First-principles data

* ruthenium diffusion in bulk face-centered cubic rhodium: DFT-PBEsol (remark: the same calculation in r2SCAN missed its lab check; not relaxed in its magnetic state) energy of the Ru_Rh–V_Rh pair relative to the most stable Ru state there 2.03 eV